Simulation summary

[DFT-LDA] NiAs-type aluminum arsenide, (0001) biaxial strain, ε = +1%: density of electronic states g(E) within roughly 0.2 eV on either side of the Fermi level = 0.186 states/eV per atom, avg. Fermi velocity vF = 7.146 10⁵ m/s, E(ε) − E(0) = 1.276 meV per atom, mean in-plane normal stress in the tension-positive convention = 1.284 GPa
[DFT-LDA] tetragonal Cu3NS4 (I-42m, no. 121): density of electronic states g(E) within roughly 0.2 eV on either side of the Fermi level = 0.328 states/eV per atom
[HSE06 hybrid DFT] theta-Al2Cu (I4/mcm): density of electronic states g(E) within roughly 0.2 eV on either side of the Fermi level = 0.266 states/eV per atom
[HSE03] V6NiPd (Pm-3): density of electronic states g(E) within roughly 0.2 eV on either side of the Fermi level = 1.009 states/eV per atom
[r²SCAN-L] tetragonal Ga5As2Bi3 (I-4m2, no. 119), at the lattice parameters of Ga5As2Sb3: density of electronic states g(E) within roughly 0.2 eV on either side of the Fermi level = 0.034 states/eV per atom
[MS-B86bl] Ca2Au4Zn3Ga (P-4m2), -4.5% uniaxial strain along [110]: density of electronic states g(E) within roughly 0.2 eV on either side of the Fermi level = 0.390 states/eV per atom
[rVV10] Ta2Mn3Al (Cmmm): density of electronic states g(E) within roughly 0.2 eV on either side of the Fermi level = 0.703 states/eV per atom, spin polarization ratio near the Fermi energy = -79.55 %, maximum spin magnetic moment on a single atom = 0.940 μB
[MS1] rhombohedral BiSc2Se (R3m, no. 160): density of electronic states g(E) within roughly 0.2 eV on either side of the Fermi level = 0.607 states/eV per atom, avg. Fermi velocity vF = 3.378 10⁵ m/s
[DFT-LDA] NaTaF3 (Imma), on the lattice of NaVF3 (remark: doubtful: a missing or small moment may come from starting with too little spin, or none): density of electronic states g(E) within roughly 0.2 eV on either side of the Fermi level = 1.018 states/eV per atom
[WC] Mn2AgAl3 (P4/mmm): density of electronic states g(E) within roughly 0.2 eV on either side of the Fermi level = 0.498 states/eV per atom, spin polarization ratio near the Fermi energy = -28.73 %, maximum spin magnetic moment on a single atom = 2.026 μB, magneto-crystalline anisotropy energy per atom (positive values indicate an easy axis) = 0.100 meV per atom, MAE per unit volume (positive for easy-axis anisotropy) = 1.163 MJ/m³, orbital magnetic moment of the most magnetic element = 0.042 μB
[PBEsol+D3(BJ)] tetragonal mercury oxide: density of electronic states g(E) within roughly 0.2 eV on either side of the Fermi level = 0.378 states/eV per atom, avg. Fermi velocity vF = 3.349 10⁵ m/s
[WC] Ru8Ni (I4/mmm): density of electronic states g(E) within roughly 0.2 eV on either side of the Fermi level = 1.052 states/eV per atom
[AM05] tetragonal Mo2RuSiN2 (P4mm, no. 99): density of electronic states g(E) within roughly 0.2 eV on either side of the Fermi level = 0.812 states/eV per atom
[HISS] orthorhombic IrCuMo4WTa (Pmm2, no. 25), (010) biaxial strain, ε = +3% (remark: doubtful: the average over energy may be far from the value at the Fermi level itself, and can even change the other way): density of electronic states g(E) within roughly 0.2 eV on either side of the Fermi level = 0.539 states/eV per atom
[TASK] Nb2TiTa2C5 (R3m), at 2 GPa: density of electronic states g(E) within roughly 0.2 eV on either side of the Fermi level = 0.277 states/eV per atom
[optB86b-vdW] Y3ZrAs4 (Cmmm): density of electronic states g(E) within roughly 0.2 eV on either side of the Fermi level = 0.252 states/eV per atom